Simulation summary

Within HISS, orthorhombic CuCo3Ni2 (Amm2, orthorhombic) is found to have a calculated band gap of 0.0 eV. Within HSE06+D3(BJ), trigonal Zr3S2Se2Te2 (P-3m1, trigonal) (-1% (0001) biaxial strain) is found to have a calculated band gap of 0.0 eV. Within HSE06, VCu3 (Pmmn) is found to have a calculated band gap of 0.0 eV. Within HSE06+D3(BJ), C4H4AlI3N2 (P-1) (on the lattice of C4H4GaI3N2) is found to have a calculated band gap of 3.2 eV.